Within DFT-HSE06, N on O's site next to a vacancy of O in α-Al2O3 [R-3c] (charge 0, spin 1/2, about C1 symmetry, nucleus: O with 4 Al at 1.85 to 1.98 Å, 1.85 Å from the atom with the most spin) is found to have a net p spin on the atom (in its PAW sphere) of 0.013 electrons.